We ran LAK on r²SCAN geometries on an O atom (bonded to 1 In, 1 Ga and 2 Zn; 3.80 Å from the defect) at interstitial H (charge -1; as a hydroxyl; nearest metals Ga at 2.3 Å, Ga at 2.4 Å, Zn at 2.4 Å, In at 2.6 Å and Zn at 2.7 Å) in amorphous InGaZnO4 (remark: such values missed their lab check; a learned potential made the glass; it may ionize in a larger cell; metals trap two of the electrons, and in HSE06 such forms are almost never as stable as charge +1; includes a lasting rearrangement of the glass; the sign means little, as η is near 1) and found that its quadrupole coupling C_Q of ¹⁷O is -2.17 MHz.